{"formula": "antipolar orthorhombic (Pbca) ZrO2 with La on 3.12% of the cation sites and H on 1.56% of the anion sites", "case": "stress-free, one quasi-random Zr31LaO63H cell", "xc": "PBEsol", "remark": "not checked against measurements", "minimum pseudocubic lattice parameter [Å]": 5.039, "length of the middle pseudocubic axis [Å]": 5.089, "pseudocubic long-axis length [Å]": 5.257}
{"formula": "amorphous indium gallium oxide with an atomic In:Ga ratio of 1:5", "case": "Ga atom (bonded to 5 O; 3.46 Å from the defect) at an O vacancy holding one H (charge -1; as H on metal; the missing O was bonded to 1 In and 2 Ga; nearest metals Ga at 1.6 Å, Ga at 2.0 Å, In at 2.2 Å, Ga at 3.3 Å and Ga at 3.3 Å)", "xc": "r2SCAN", "remark": "not checked against measurements; a learned potential made the glass; metals trap two of the electrons, and in HSE06 such forms are almost never as stable as charge +1; without the cell's charged background, about 0.2 eV higher per unit of positive charge; with the core hole its sign may differ", "initial-state Ga 1s core-level shift (CLS) from the mean Ga binding energy in the defect-free film [eV]": 0.26, "initial-state Ga 1s core-level shift (CLS) from the same atom's binding energy in the pristine structure [eV]": 0.05}
{"formula": "cubic copper", "sg": "Fm3̄m", "case": "close-packed ledge of type A, with a fourfold microfacet, on (111)-oriented surfaces, single-layer height, without reconstruction", "xc": "LDA on rescaled PBEsol geometries", "remark": "not checked against measurements; not resolved from the numerical error", "step-step repulsion strength A (energy per length A/w² at step spacing w) [meV Å]": -51}
{"formula": "adsorbate-free Re(0001) surface", "case": "ordered monolayer of the thiol C8H18S (R-SH → RS* + ½ H2, R = octyl), surface density 3.81 molecules per nm², 1 in each cell", "xc": "rev-vdW-DF2", "remark": "not checked against measurements", "energy change per molecule on reaction of the gas with the uncoated surface (negative if energy is released) [eV]": -2.75, "SAM formation energy per area vs the unfunctionalized surface and gas-phase precursor (favorable when negative) [eV/nm²]": -10.5, "work function of the bare surface [eV]": 5.29}
{"formula": "hydroxylated α-Al₂O₃(0001) surface with 5.1 terminal and 5.1 bridging OH groups per nm²", "case": "Cl atom (in ClH2Si; bonded to Si; accepting an H bond from O) of reacted SiH2Cl2 (split into ClH3OSi (with OH from the slab, with no bond to the surface) and Cl (on Al)), θ = 0.73 nm⁻²", "xc": "r²SCAN ΔSCF on r²SCAN+rVV10 geometries", "remark": "its lab check passed, but had no case like this; other products may be lower", "Cl 2p3/2 core ionization energy (relative to the vacuum level of the surface with no adsorbate, calibrated using one experimental peak) [eV]": 205.27}
{"formula": "superlattice built from repeated rutile TiO₂/HfO₂ (101) bilayers", "case": "1/3 periodicity in cation planes, stress-free cell of Pc symmetry, with a, b and c following the ideal rutile axes", "xc": "LDA", "remark": "not checked against measurements; undoped rutile TiO2 comes out much too soft", "mean polar displacement Δ_Ti along a [Å]": 0.127, "average polar displacement of Ti along b [Å]": 0.000, "average Ti polar off-centering along c [Å]": 0.063}
{"formula": "reaction Ir(MeCp)(cod)* → Ir(cyclo[C(CH2)CHCHCHCH])(cod)* + H* on Ir(100)", "case": "cod: 1,5-cyclooctadiene", "xc": "harmonic transition-state theory on r²SCAN+rVV10//rev-vdW-DF2", "remark": "the same calculation in rev-vdW-DF2 missed its lab check on barriers; an adsorbate's ring lies on the surface, and has nearly left its metal", "base-10 logarithm of the per-site reverse rate constant in s⁻¹ at 300 °C and unit coverages": -26.3}
{"formula": "SiF₄ on the clean bixbyite Y₂O₃(111) surface", "case": "undissociated, 0.52 molecules/nm²", "xc": "r²SCAN+rVV10", "remark": "at best metastable, as a reacted form is lower in r2SCAN+rVV10", "distortion energy of the surface on adsorption [eV]": 1.05, "adsorbate deformation energy [eV]": 3.79, "interaction energy between the distorted adsorbate and distorted surface [eV]": -7.30, "change in nonlocal dispersion energy on adsorption [eV]": -0.29, "ZPE change on adsorption [eV]": 0.02, "top harmonic vibrational wavenumber of the adsorbate [cm-1]": 966}
{"formula": "dissociation of adsorbed CNH into CN* and H* on Al-terminated Ni₂Al₃(101̄1)", "xc": "rev-vdW-DF2", "remark": "not checked against measurements", "reaction energy relative to isolated adsorbed species, without coadsorbate interactions [eV]": -0.18}
{"formula": "gas-phase ion-pair formation e⁻ + YCl₃(thf) → YCl₂(thf)⁺ + Cl⁻ + e⁻", "case": "thf: tetrahydrofuran", "xc": "B2GP-PLYP-D3(BJ)//ωB97X-D3(BJ)", "remark": "not checked against measurements", "thermochemical threshold at 0 K [eV]": 7.42}
{"formula": "gas-phase proton-transfer reaction AlH(CH₃)F + HF → AlHF₂ + CH₄", "xc": "CCSD(T)//ωB97X-D3(BJ)", "remark": "the same calculation in ωB97M-V missed its lab check on activation energies", "298 K activation enthalpy for the singlet channel measured from the separated-reactant asymptote [kJ/mol]": -19.9}
{"formula": "beta-gallium oxide", "sg": "C2/m", "case": "oxygen-site carbon, charge -1, spin 1/2, on the O site with 3 Ga at a mean 1.87 Å, about Cs symmetry, nucleus: O with 3 Ga at 1.87 to 1.94 Å, 3.06 Å from the atom with the most spin, mean of 2 alike", "xc": "r²SCAN on HSE06 geometries", "remark": "in a test radical the isotropic part was over 25% off the all-electron value", "¹⁷O isotropic hyperfine coupling constant [MHz]": -7.41, "anisotropic part b of the ¹⁷O hyperfine interaction (A∥ = a_iso + 2b) [MHz]": -2.41}
{"formula": "monoclinic hafnium oxide", "sg": "P2₁/c", "case": "hafnium-site aluminum paired with hafnium-site niobium, charge +1, spin 1/2, about C1 symmetry, nucleus: Nb with 7 O at 1.94 to 2.27 Å, part of the defect, 4.04 Å from the atom with the most spin", "xc": "HSE06", "remark": "a lower, rearranged state exists", "atomic spin population (Voronoi partitioning) [electrons]": -0.001, "d-orbital spin population in the atom's PAW sphere [electrons]": -0.001}
{"formula": "α-cristobalite SiO₂(101) slab bearing 4.9 single silanols (≡Si-OH) per square nanometer of surface", "case": "band of the skeletal bend at N bonded to two C and Mo (mixed with the Mo-N stretch of N bonded to two C and Mo; one mode per cell) at the reacting site after the step O-H* + Mo(NtBu)2(NMe2)2 → O-Mo(NtBu)2(NMe2)* + HNMe2, simulation cell of 1.6 nm²", "xc": "PBEsol", "remark": "such values missed their lab check in r2SCAN+rVV10; the product may have lower forms", "harmonic frequency [cm-1]": 321}
{"formula": "O vacancy near the interface of a SiO₂ layer on the polar faces of Al₀.₂₅Ga₀.₇₅N", "case": "1.0 Å into amorphous SiO₂ from interface 1 (metal-polar Al₀.₂₅Ga₀.₇₅N(0001)/SiO₂), site bonded to 1 Al and 1 Si", "xc": "HISS", "remark": "one site in one model; a metastable level in HSE06; includes a wider rearrangement of the stack; the same calculation in HSE06 missed its lab check", "+2/+1 CTL relative to the Al₀.₂₅Ga₀.₇₅N VBM [eV]": 3.12}
{"formula": "amorphous gallium zinc oxide with an atomic Ga:Zn ratio of 2:1", "case": "Zn atom (bonded to 5 O; to 4 O without the defect; 3.35 Å from the defect) at an O vacancy (charge +2; the missing O was bonded to 3 Ga; nearest metals Ga at 1.7 Å, Ga at 1.9 Å, Ga at 2.5 Å, Ga at 3.3 Å and Zn at 3.3 Å)", "xc": "r2SCAN", "remark": "not checked against measurements; a learned potential made the glass; includes a lasting rearrangement of the glass; without the cell's charged background, about 0.2 eV higher per unit of positive charge; with the core hole its sign may differ", "initial-state Zn 1s core-level shift (CLS) from the mean Zn binding energy in the defect-free film [eV]": -0.32, "initial-state Zn 1s core-level shift (CLS) from the same atom's binding energy in the pristine structure [eV]": -0.49}
{"formula": "Ru", "sg": "P63/mmc", "case": "cleavage through a sheet of Al on Ru sites in the (0001) plane, 5.26 Al per nm² or 1 per 3 primitive cells of the plane, neutral cell, cut between atomic planes 2.13 Å apart, with Al on the relaxed surface after cleaving", "xc": "r2SCAN", "WF (of the face with Al) [eV]": 4.86}
{"formula": "reaction Co(iPr-amd)2* → Co(CH3CH(CH3)NC(CH2)NCH(CH3)CH3)(iPr-amd)* + H* on Si-terminated CoSi2(111) precovered with 6.1 H per nm²", "case": "1.49 nm² cell, iPr-amd: N,N'-diisopropylacetamidinate", "xc": "harmonic transition-state theory on r²SCAN+rVV10//rev-vdW-DF2", "remark": "the same calculation in rev-vdW-DF2 missed its lab check on clean surfaces' barriers; any barrier to entering the layer is left out; may be too fast, as any rise to the separated fragments isn't counted; may be bound too weakly, as this method favours another spin", "log10 of the reactive uptake coefficient at 300 °C, excluding site blocking by the layer": -0.2}
{"formula": "a 5-layer stack of BN in Ab Ca Ac Ca Ac stacking", "case": "sites lettered from the bottom, anions in capitals", "xc": "rev-vdW-DF2", "remark": "not checked against measurements; this method probably binds layers somewhat too strongly", "interlayer binding energy per interface [meV/Å^2]": 21.22}
{"formula": "RuO₄ adsorbed on Ru/Si-terminated CsCl-type RuSi(110) precovered with 12.3 H per nm²", "case": "A = 0.97 nm²", "xc": "rev-vdW-DF2", "remark": "this method missed its lab check on clean surfaces; the surface itself rearranges; the layer rearranges into a higher form than its reference, and a lower one may exist; an adsorbed state may be short-lived", "binding energy to the surface (negative if bound) [eV]": -4.45, "ΔΔE_ads vs. clean surface (positive = weaker binding) [eV]": 0.29}
{"formula": "cristobalite-like germanium diselenide", "sg": "I4̄2d", "case": "platinum in an interstitial position", "xc": "HSE06", "remark": "a lower state may be missing; spin-orbit coupling matters here, and is left out; less sure for a partly filled d or f shell; the host's gap may be too narrow; this method missed its lab check", "(2+/+) level relative to the valence band maximum [eV]": 0.31, "(2+/+) level's depth below the conduction band minimum [eV]": 2.13, "(+/0) level relative to the valence band maximum [eV]": 0.72, "donor ionization energy (+/0) [eV]": 1.73, "(0/2-) level relative to the valence band maximum [eV]": 1.89, "(0/2-) level's depth below the conduction band minimum [eV]": 0.55}
{"formula": "β-phase Si₃N₄(0001) at coverages of 6.0 NH₂ nm⁻² and 6.0 NH nm⁻²", "case": "reaction N-H* + N-Zr(NMe2)3* → (N)2Zr(NMe2)2* + HNMe2 (later ligand exchange; following N-H* + Zr(NMe2)4 → N-Zr(NMe2)3* + HNMe2; the grafted Zr is bonded to one NH and one NH2 of the surface), simulation cell of area 1.50 nm²", "xc": "transition-state theory on RPBE//r²SCAN+rVV10", "remark": "r2SCAN+rVV10 missed its lab check on barriers; may be largely strain", "log₁₀[k(100 °C)/s⁻¹] for the barrier-crossing step": 4.0, "log₁₀[k(200 °C)/s⁻¹] for the barrier-crossing step": 5.9, "log₁₀[k(300 °C)/s⁻¹] for the barrier-crossing step": 7.1, "log₁₀[k(400 °C)/s⁻¹] for the barrier-crossing step": 8.0}
{"formula": "cubic indium phosphide", "sg": "F4̄3m", "case": "Ni_In at the In core of the 90° Shockley partial dislocation, Burgers vector 1/6⟨112⟩, line along ⟨110⟩, glide plane (111), core structure: glide set, with the double-period reconstruction, one defect per 16.7 Å of line", "xc": "HSE06 on r²SCAN geometries", "remark": "not checked against measurements; includes the potential of a charged line, which depends on the cell", "Fermi level above the bulk VBM at which the defect at the core changes between charge states +2 and 0 [eV]": 0.90}
{"formula": "amorphous In-Ga-Zn oxide (In:Ga:Zn = 1:4:1)", "case": "O atom (bonded to 1 In and 2 Ga; 3.05 Å from the defect) at interstitial H (charge -1; as a hydroxyl; nearest metals Zn at 2.4 Å, Ga at 2.5 Å, Zn at 2.6 Å, Ga at 2.6 Å and In at 3.1 Å)", "xc": "r2SCAN", "remark": "such values missed their lab check; a learned potential made the glass; metals trap two of the electrons, and in HSE06 such forms are almost never as stable as charge +1; includes a lasting rearrangement of the glass", "¹⁷O quadrupole coupling constant (C_Q) [MHz]": 5.30, "η_Q": 0.12}
{"formula": "MeOH adsorbed on bare zinc-blende ZnS(110)", "case": "undissociated, 0.82 molecules/nm²", "xc": "r²SCAN+rVV10", "shortest bond from adsorbate O to surface Zn [Å]": 2.08, "min. d(H···S), H-bond with the adsorbed molecule's O-H as the donor [Å]": 2.48, "largest change in C-O bond length on adsorption [Å]": 0.018, "largest change in O-H bond length on adsorption [Å]": 0.013, "largest change in C-H bond length on adsorption [Å]": -0.005}
{"formula": "product complex of the gas-phase reaction Sc(N(CH₃)₂)3 + SiH₄ → Sc(N(CH₃)₂)2(SiH₃) + HN(CH₃)₂ (silylation)", "case": "singlet spin state", "xc": "PW6B95-D3(BJ)//ωB97X-D3(BJ)", "remark": "not checked against measurements", "298 K enthalpy referenced to the isolated reactants [kJ/mol]": -40.6}
{"formula": "entrance-channel complex of the gas-phase WO₂Cl₂ + H₂O₂ → WO₂(OOH)Cl + HCl protolysis", "case": "singlet spin state", "xc": "r²SCAN-D4//ωB97X-D3(BJ)", "remark": "not checked against measurements", "298 K enthalpy referenced to the isolated reactants [kJ/mol]": -46.0}
{"formula": "wurtzite AlN", "sg": "P63mc", "case": "Y on Al's site next to interstitial H, charge +1, Cs symmetry, local vibrational mode: the 3rd highest of 4, a bend or wag of H across its bond to N", "xc": "RPBE at r²SCAN's lattice", "harmonic vibrational frequency [cm-1]": 940}
{"formula": "bare Ge(100), with buckled dimers (p(2×2))", "case": "band of the antisymmetric C-H stretch of CH3 bonded to Si (6 modes per cell) at the reacting site after the step SiMe3(NMe2) → SiMe3* + NMe2*, 1.3 nm² cell", "xc": "PBEsol", "remark": "the product may have lower forms", "intensity-weighted band centre (harmonic) [cm-1]": 3028}
{"formula": "Al₂SiO₅/GaN(0001) interface with a nearby oxygen vacancy", "case": "3.7 Å into the amorphous Al2SiO5 from interface 2, the N face, (000-1), of GaN against Al2SiO5, at a site bonded to 1 Al + 1 Si, Fermi level at the VBM of GaN, against O2 molecules", "xc": "HISS", "remark": "one site in one model; includes a wider rearrangement of the stack; not converged with the cell's size; a lower structure may be missing; not checked against measurements", "defect formation energy in charge state +2 [eV]": -1.91}
{"formula": "the reaction MoOBr* → MoBr* + O* on Si-terminated hexagonal MoSi2(10-11)", "xc": "RPBE//rev-vdW-DF2", "reaction barrier measured from the adsorbed reactant [eV]": 0.15}
{"formula": "Si(110), with one H on each top Si atom, then modified (added HCl: 1.6 per nm²)", "case": "recoil ejection of Cl from the surface, kick along the outward normal to the Cl atom, which has 1 Cl-Si bond to the surface and is outermost, 1.25 nm² cell at 0 K", "xc": "HSE06 on r²SCAN geometries", "remark": "the same calculation in r2SCAN missed its lab check on differences between elements' cohesive energies", "unrelaxed binding energy of Cl (cost of removal as a neutral atom, all atoms fixed) [eV]": 4.47}